Calculations on a Ca substitutional on Sb (CaSb) in famatinite-type Cu3SbSe4 (1 in every 4 substituted) with MACE-MPA-0 (machine-learned potential) yield a substitutional energy of -2.21 eV. With LDA, we obtain for V substituting for Sn in CdSnPSb in I212121 (1 in 8) (remark: doubtful: it includes the strain energy of another functional's geometry) a substitutional energy of 0.94 eV. With SevenNet-0 (machine-learned potential), we obtain for a Pd substitutional on Pt (PdPt) in Ir2Pt in I4/mmm (1 in every 9 substituted) a substitutional energy of 0.08 eV. Calculations on In substituting for Mg in Mg2LaPt in Cmcm (1 in 12) with N12 yield a substitutional energy of -0.57 eV. Calculations on Sn substituting for Ge in La5Rh2Ge in Fmmm (1 in 4) with r2SCAN+SOC (remark: doubtful: it includes the strain energy of another functional's geometry) yield a substitutional energy of -0.05 eV. With HSE06, we obtain for Zr substituting for Ca in CaNi3Si2 in P6/mmm (1 in 6) (remark: doubtful: it includes the strain energy of another functional's geometry) a substitutional energy of -0.46 eV. Calculations on a F substitutional on O (FO) (next to 2 Al and 1 Pt) in AlO4Pt in I41md (1 in every 16 substituted) with SevenNet-0 (machine-learned potential) yield a substitutional energy of -1.92 eV. With PBEsol, we obtain for an Y substitutional on Ba (YBa) in AgAuBaMg2 in I4mm (1 in every 5 substituted) a substitutional energy of 0.24 eV. Calculations on a Fe substitutional on Ni (FeNi) in Al4IrNi2Rh in P4/mmm (1 in every 8 substituted) with PBEsol yield a substitutional energy of 0.45 eV. Calculations on a Ga substitutional on In (GaIn) (next to 3 Pd, 2 Pt and 6 Ti) in In2PdPtTi2 in P-6m2 (1 in every 12 substituted) with PBEsol yield a substitutional energy of -0.52 eV. Calculations on a Sb substitutional on P (SbP) (next to 3 Mo and 3 W) in MoP4TaW2 in P3m1 (1 in every 16 substituted) with WC (remark: doubtful: it includes the strain energy of another functional's geometry) yield a substitutional energy of 3.17 eV. With HSE06, we obtain for a Bi substitutional on Sb (BiSb) in CsSbSn in P3m1 (1 in every 9 substituted) (remark: doubtful: it includes the strain energy of another functional's geometry) a substitutional energy of 0.21 eV. With HSE06, we obtain for a Ge substitutional on Sn (GeSn) (next to 1 Pt and 1 Sn) in PtSn3Sr3 in P-1 (1 in every 12 substituted) a substitutional energy of 0.22 eV. With PBEsol, we obtain for a Cl substitutional on O (ClO) (5-fold site) in Al2O7Rb2Sb2 in P-3m1 (1 in every 14 substituted) a substitutional energy of 2.72 eV. Calculations on a Se substitutional on O (SeO) (next to 4 Y) in MoO12Y6 in R-3 (1 in every 36 substituted) with BEEF-vdW (remark: doubtful: it includes the strain energy of another functional's geometry) yield a substitutional energy of 5.75 eV. Calculations on an Au substitutional on Zn (AuZn) (site 2 of 2) in Rh3Zn in R-3m (1 in every 9 substituted) with r2SCAN yield a substitutional energy of 1.42 eV. With LDA, we obtain for an As substitutional on Ti (AsTi) in 1T-titanium disulphide (1 in every 9 substituted) (remark: doubtful: it includes the strain energy of another functional's geometry) a substitutional energy of 4.43 eV. With MACE-MPA-0 (machine-learned potential), we obtain for Hg substituting for In in Cu3In in P63/mmc (1 in 6) a substitutional energy of 0.48 eV. With PET-OMat-S (machine-learned potential), we obtain for W substituting for Pu in PuBi in Fm-3m (1 in 16) a substitutional energy of 4.24 eV. Calculations on a Hf substitutional on Zr (HfZr) in C4NbZr4 in I4/m (1 in every 16 substituted) with PBEsol yield a substitutional energy of -0.09 eV. Calculations on Ga substituting for Sn (next to 3 S and 3 Te) in Pb4Sn2S3Te3 in P3m1 (1 in 6) with r2SCAN+rVV10 yield a substitutional energy of 0.57 eV. With r2SCAN+D3(BJ)-ATM+SOC, we obtain for a Te substitutional on Sb (TeSb) (site 5 of 5) in Al6As3In2Sb5 in R3m (1 in every 15 substituted) (remark: doubtful: it includes the strain energy of another functional's geometry) a substitutional energy of 0.53 eV. With r2SCAN+rVV10, we obtain for a P substitutional on C (PC) in CMg2NTi4 in P-3m1 (1 in every 4 substituted) a substitutional energy of 0.82 eV. With r2SCAN, we obtain for an As substitutional on S (AsS) (next to 4 Cd) in Cd3S2Te2Zn in Pm (1 in every 8 substituted) a substitutional energy of 2.19 eV. Calculations on a Cl substitutional on Te (ClTe) in Th3P4-type La3Te4 (1 in every 16 substituted) with PET-MAD-S 1.6 (machine-learned potential) yield a substitutional energy of -0.31 eV. Calculations on an O substitutional on N (ON) in Mo3N2 in R-3m (1 in every 14 substituted) with PBEsol yield a substitutional energy of -0.75 eV. Calculations on a Sb substitutional on Se (SbSe) (site 3 of 4) in S2Se2SnTi in P3m1 (1 in every 16 substituted) with vdW-DF3-opt2 (remark: doubtful) yield a substitutional energy of 1.08 eV. With r2SCAN, we obtain for a Rh substitutional on Co (RhCo) in CoMn3 in P4/mmm (1 in every 8 substituted) (remark: doubtful: the cell may not be fully relaxed) a substitutional energy of -0.18 eV. With r2SCAN, we obtain for a B substitutional on C (BC) (site 3 of 3) in C3Hf3N2Zr2 in Cm (1 in every 9 substituted) a substitutional energy of 1.18 eV. Calculations on an I substitutional on S (IS) (site 2 of 3) in HK3OS4W in Pmn21 (1 in every 16 substituted) with PBEsol yield a substitutional energy of 0.49 eV. With HSE06, we obtain for a Pb substitutional on Mg (PbMg) in Mg2Pd3Sn3 in P63/mcm (1 in every 8 substituted) a substitutional energy of 1.41 eV. With WC, we obtain for a Sn substitutional on As (SnAs) (site 4 of 4) in AlAs6Ga3In2 in Pmm2 (1 in every 12 substituted) (remark: doubtful: it includes the strain energy of another functional's geometry) a substitutional energy of 1.27 eV.